GaN (gallium nitride), O_N–V_N center, charge +1, spin 1/2, about Cs symmetry, nucleus: N with 4 Ga at 1.94 to 1.97 Å, 1.96 Å from the atom with the most spin, mean of 2 alike / PBEsol on HSE06 geometries / ¹⁴N isotropic hyperfine coupling constant 8.34 MHz / axial part b of the ¹⁴N hyperfine interaction (A∥ = a_iso + 2b) 1.09 MHz / ¹⁴N nuclear quadrupole coupling constant 0.67 MHz / spin density integrated over the atom's Voronoi cell 0.023 electrons
AlN (aluminum nitride), Au_Al, charge +2, spin 1, about C3v symmetry, nucleus: N with 3 Al at 1.96 Å and 1 Au at 2.07 Å, 3.21 Å from the atom with the most spin / PBEsol on HSE06 geometries / ¹⁴N isotropic hyperfine coupling constant 0.87 MHz / axial part b of the ¹⁴N hyperfine interaction (A∥ = a_iso + 2b) -0.89 MHz / ¹⁴N nuclear quadrupole coupling constant 5.41 MHz / spin density integrated over the atom's Voronoi cell 0.057 electrons
h-boron nitride, N_B–H_i center, at the measured lattice, charge 0, spin 1/2, about Cs symmetry, nucleus: N with 1 N at 1.40 Å and 2 B at 1.44 to 1.48 Å, 1.4 Å from the atom with the most spin, mean of 2 alike / DD-PBE0 on HSE06 geometries / ¹⁴N isotropic hyperfine coupling constant -1.62 MHz / axial part b of the ¹⁴N hyperfine interaction (A∥ = a_iso + 2b) 3.70 MHz / ¹⁴N nuclear quadrupole coupling constant 3.74 MHz / spin density integrated over the atom's Voronoi cell 0.063 electrons